{"formula": "tetragonal As2 Ba1 Co1 Ir1", "sg": "I-4m2", "xc": "r2SCAN meta-GGA", "DOS(EF) (with SOC) [per eV per atom]": 0.55}